Computed values

Migration of the boron interstitial in Ni2Si [#62] (highest-energy transition state of (100) in-plane migration, B with 4 Ni and 2 Si neighbors) was studied in r2SCAN, where its shortest boron-nickel distance equals 1.82 Å, its shortest boron-silicon distance equals 2.06 Å, its B offset from the nearest ideal Ni position equals 1.32 Å and its boron hopping distance equals 2.24 Å.